[HSE06 on r2SCAN geometries] amorphous InGaZnO4 of low density (5.24 g/cm³), Zn atom (bonded to 4 O at 1.92 to 2.01 Å), defect-free, quenched sample 8 (remark: such values missed their lab check; a learned potential made the glass): ⁶⁷Zn quadrupolar coupling constant C_Q = 18.3 MHz
[LAK on r2SCAN geometries] amorphous In-Zn mixed oxide with a molar In-to-Zn ratio of 1:1, Zn atom (bonded to 4 O; 3.46 Å from the defect) at an O vacancy (charge +2; the missing O was bonded to 2 In and 1 Zn; nearest metals In at 2.0 Å, In at 2.1 Å, Zn at 2.8 Å, Zn at 3.3 Å and Zn at 3.5 Å) (remark: such values missed their lab check; a learned potential made the glass): ⁶⁷Zn quadrupolar coupling constant C_Q = 28.4 MHz
[r2SCAN with semicore states] amorphous In-Zn mixed oxide with a molar In-to-Zn ratio of 1:3, Zn atom (bonded to 4 O at 1.94 to 2.03 Å) (the lower in coupling of 2 such), pristine, quenched model 1 (remark: such values missed their lab check; a learned potential made the glass): ⁶⁷Zn quadrupolar coupling constant C_Q = -18.0 MHz
[LAK on r2SCAN geometries] amorphous In-Zn mixed oxide with a molar In-to-Zn ratio of 1:2, Zn atom (bonded to 4 O; 2.79 Å from the defect) at interstitial H (charge +1; as a hydroxyl; nearest metals Zn at 2.5 Å, Zn at 2.6 Å, In at 2.6 Å, In at 2.6 Å and Zn at 2.8 Å) (remark: such values missed their lab check; a learned potential made the glass): ⁶⁷Zn quadrupolar coupling constant C_Q = -11.5 MHz